Computed values

Within r2SCAN+rVV10, C₁₁H₉CeN₂O₇ (P1̄) is found to have a nearest-neighbour bond length d(Ce–O) of 2.38 Å.
Sr₃Ni₆Si₂P₄ (Immm) was studied in DFT (r2SCAN), where its nearest-neighbour bond length d(Ni–P) equals 2.22 Å, its nearest-neighbour bond length d(Ni–Si) equals 2.28 Å and its nearest-neighbour bond length d(Sr–P) equals 3.15 Å.
C₇H₃N₃O₄ (Pbcn) was studied in r2SCAN+rVV10, where its nearest-neighbour bond length d(C–H) equals 1.08 Å, its nearest-neighbour bond length d(C–N) equals 1.16 Å, its nearest-neighbour bond length d(O–N) equals 1.22 Å and its nearest-neighbour C–C distance equals 1.38 Å.
CaMg₅Rh₆ (Immm) was studied in DFT (r2SCAN), where its nearest-neighbour bond length d(Mg–Rh) equals 2.65 Å and its nearest-neighbour bond length d(Ca–Rh) equals 2.78 Å.
Within DFT (r2SCAN), HfZrSi (Ima2) is found to have a nearest-neighbour Si–Si distance of 2.62 Å, a nearest-neighbour bond length d(Hf–Si) of 2.81 Å and a nearest-neighbour bond length d(Zr–Si) of 2.81 Å.
FrMnCmSe₃ (Cmcm) was studied in r2SCAN+rVV10, where its nearest-neighbour bond length d(Mn–Se) equals 2.49 Å, its nearest-neighbour distance d(Cm–Se) equals 2.92 Å and its nearest-neighbour bond length d(Fr–Se) equals 3.69 Å.
Within DFT (r2SCAN), Y₄ScSe₅ (I4/m) is found to have a nearest-neighbour bond length d(Sc–Se) of 2.77 Å and a nearest-neighbour bond length d(Y–Se) of 2.86 Å.
La₅Co₂Pt (I4/mcm) was studied in DFT (r2SCAN), where its nearest-neighbour Co–Co distance equals 2.81 Å, its nearest-neighbour bond length d(La–Co) equals 2.89 Å and its nearest-neighbour bond length d(La–Pt) equals 3.25 Å.
Ca₂Zn₄In₃Al (P4̄m2) was studied in DFT (r2SCAN), where its nearest-neighbour bond length d(Zn–In) equals 2.61 Å, its nearest-neighbour bond length d(Zn–Al) equals 2.69 Å and its nearest-neighbour bond length d(Ca–Zn) equals 3.28 Å.
Within r2SCAN+rVV10, C₁₃H₁₂O₂ (P1̄) is found to have a nearest-neighbour bond length d(H–O) of 0.98 Å, a nearest-neighbour bond length d(C–H) of 1.08 Å, a nearest-neighbour bond length d(C–O) of 1.24 Å and a nearest-neighbour C–C distance of 1.35 Å.
Ta4CoC2 (Cmcm) was studied in DFT (r2SCAN), where its nearest-neighbour bond length d(Ta–C) equals 2.17 Å and its nearest-neighbour bond length d(Ta–Co) equals 2.48 Å.
Mg5SeS4 (I4/mmm) was studied in DFT (r2SCAN), where its nearest-neighbour bond length d(Mg–S) equals 2.56 Å and its nearest-neighbour bond length d(Mg–Se) equals 2.63 Å.
Ba2MgUTe5 (Cmc21) was studied in r2SCAN+rVV10, where its nearest-neighbour bond length d(Mg–Te) equals 2.70 Å, its nearest-neighbour bond length d(U–Te) equals 3.00 Å and its nearest-neighbour bond length d(Ba–Te) equals 3.42 Å.
Within DFT (r2SCAN), V₄InC₂As (P6̄m2) is found to have a nearest-neighbour bond length d(V–C) of 2.03 Å, a nearest-neighbour bond length d(V–As) of 2.51 Å and a nearest-neighbour bond length d(V–In) of 2.92 Å.
Cs₃LiPa₃Se₈ (R3̄m) was studied in r2SCAN+rVV10, where its nearest-neighbour bond length d(Pa–Se) equals 2.85 Å, its nearest-neighbour bond length d(Li–Se) equals 2.94 Å and its nearest-neighbour bond length d(Cs–Se) equals 3.55 Å.
Within DFT (r2SCAN), La8Co3Ag2 (P2/m) is found to have a nearest-neighbour bond length d(La–Co) of 2.28 Å and a nearest-neighbour bond length d(La–Ag) of 3.16 Å.
Cs₄KHg₃F₁₂ (Im3̄m) was studied in DFT (r2SCAN), where its nearest-neighbour bond length d(Hg–F) equals 2.12 Å, its nearest-neighbour bond length d(K–F) equals 2.51 Å and its nearest-neighbour bond length d(Cs–F) equals 3.28 Å.
Within DFT (r2SCAN), TiW₆Cr (P4/mmm) is found to have a nearest-neighbour bond length d(W–Cr) of 2.69 Å, a nearest-neighbour W–W distance of 2.69 Å and a nearest-neighbour bond length d(Ti–W) of 2.73 Å.
Within DFT (r2SCAN), LaMgGa₂ (Pnma) is found to have a nearest-neighbour Ga–Ga distance of 2.46 Å, a nearest-neighbour bond length d(Mg–Ga) of 2.75 Å and a nearest-neighbour bond length d(La–Ga) of 3.20 Å.
Within DFT (r2SCAN), K₂Cu₂GeS₄ (P2/c) is found to have a nearest-neighbour bond length d(Ge–S) of 2.24 Å, a nearest-neighbour bond length d(Cu–S) of 2.28 Å and a nearest-neighbour bond length d(K–S) of 3.19 Å.
Within DFT (r2SCAN), Rh₂ZrGa (I4/mmm) is found to have a nearest-neighbour bond length d(Rh–Ga) of 2.74 Å and a nearest-neighbour bond length d(Rh–Zr) of 2.74 Å.
Within r2SCAN+U, CuFeAu₂O₆ (C2/c) is found to have a nearest-neighbour bond length d(Cu–O) of 1.91 Å, a nearest-neighbour bond length d(Fe–O) of 1.91 Å and a nearest-neighbour bond length d(Au–O) of 1.95 Å.
Within DFT (r2SCAN), Cs2TaClF6 (C2/m) is found to have a nearest-neighbour bond length d(Ta–F) of 1.90 Å, a nearest-neighbour bond length d(Cs–F) of 3.17 Å and a nearest-neighbour bond length d(Cs–Cl) of 3.56 Å.
Cs2TiSb2 (Ibam) was studied in r2SCAN+rVV10, where its nearest-neighbour bond length d(Ti–Sb) equals 2.69 Å and its nearest-neighbour bond length d(Cs–Sb) equals 3.89 Å.